First-principles data

PuAcN3 in C2/m by r2SCAN meta-GGA → energy offset ΔE to the next same-spin valence band 0.06 eV
BaB4O6F2 in P21/c by r2SCAN meta-GGA → energy separation ΔE to the next valence band 0.00 eV